DFT results

At the HSE06+D3 level, monoclinic C$_8$H$_6$Te$_2$ in P2$_1$/c (at 2 GPa) shows a calculated band-gap energy of 2.36 eV.